DFT results

monoclinic SiSe$_2$ (P2$_1$/c, #14) by DFT-HSE06 => computed single-layer band gap 3.54 eV